First-principles data

formula	symmetry	method	remark	energy relative to the diamond structure [meV/atom]
bcc Sn	Im-3m, no. 229	AM05	doubtful: it includes the strain energy of another functional's geometry	17.74